Simulation summary

crystal, space group, method, remark, mixing energy relative to MgO and CuO in the Fm-3m structure [meV atom⁻¹]
cubic MgCu3O4, Pm-3m, RPA@r2SCAN, doubtful: the cell and its end members may not have kept one structure, -2.428
tetragonal MgCuO2, P4/mmm, WC, doubtful: it includes the strain energy of another functional's geometry, -32.23